DFT results

Calculations on La5AsS4 (space group I4/mmm, No. 139) with r2SCAN+rVV10 yield a states at the Fermi level per eV per atom of its element (La 5d) of 0.66, a states at the Fermi level per eV per atom of its element (La 4f) of 0.16, a states at the Fermi level per eV per atom of its element (As 4s) of 0.002, a states at the Fermi level per eV per atom of its element (As 4p) of 0.079 and a states at the Fermi level per eV per atom of its element (S 3p) of 0.057.

Calculations on CaZrPt2 (space group P4/mmm) with r2SCAN meta-GGA yield an elastic constant (C11) of 167 GPa, an elastic constant (C12) of 89.4 GPa, an elastic constant (C13) of 64.0 GPa, an elastic constant (C33) of 151 GPa, an elastic constant (C44) of 33.2 GPa and an elastic constant (C66) of 49.0 GPa.

Calculations on SnAuCa4N2 (space group Amm2, No. 38) with r2SCAN meta-GGA yield an elastic constant (C44) of 28.9 GPa, an elastic constant (C55) of 20.9 GPa and an elastic constant (C66) of 30.3 GPa.

Calculations on TaYGe (space group I4/mmm, No. 139) with r2SCAN meta-GGA yield a log moment slope with log volume of -0.03 and a hydrostatic bulk modulus of 107 GPa.

With r2SCAN meta-GGA, we obtain for Zr6FeNi (space group Amm2) a plasma frequency of 2.17 eV, a rms Fermi velocity of 1.87 ×10⁵ m/s, a resistivity times mean free path of 21.5 ×10⁻¹⁶ Ω m², a lowest plasma frequency of 1.42 eV, a highest plasma frequency of 3.06 eV and a resistivity times mean free path along best axis of 11.7 ×10⁻¹⁶ Ω m².

With r2SCAN + spin-orbit coupling, we obtain for Sr3Hf2O7 (space group Ccce) a valence spin splitting of 0.00 meV, a valence spin splitting coefficient α of 0.00 eV Å, a conduction spin splitting of 0.00 meV and a conduction spin splitting coefficient α of 0.00 eV Å.

Calculations on SnBa3P4 (space group Pnma, No. 62) with r2SCAN+rVV10 yield an elastic constant (C11) of 71.2 GPa, an elastic constant (C12) of 27.2 GPa, an elastic constant (C13) of 14.8 GPa, an elastic constant (C22) of 80.7 GPa, an elastic constant (C23) of 22.2 GPa and an elastic constant (C33) of 73.4 GPa.

Calculations on Ti4Pd3Pt (space group Pmmm) with r2SCAN meta-GGA yield a resistivity times mean free path along worst axis of 9.95 ×10⁻¹⁶ Ω m² and a spin polarisation of current of 1 %.

With r2SCAN meta-GGA, we obtain for Sr2O2F2 (space group C2/m, No. 12) a quadrupole coupling size (O) of 18.7 MHz, a highest NQR line (O) of 5.60 MHz, a field gradient Vzz (F) of -0.96 ×10²¹ V/m² and a field gradient's asymmetry (F) of 0.85.

With r2SCAN meta-GGA, we obtain for Y2Ca (space group I4/mmm, No. 139) a states at the Fermi level of 0.97 per eV per atom.

Calculations on AuCuCs4As2 (space group C2/m, No. 12) with r2SCAN+rVV10 yield a volume of 34.4 Å³/atom.

With r2SCAN+rVV10, we obtain for BiCu2Rb4As (space group Amm2, No. 38) an electron mass (along a) of 0.25 m_e, an electron mass (along c) of 0.28 m_e and an electron mass (along b) of 0.37 m_e.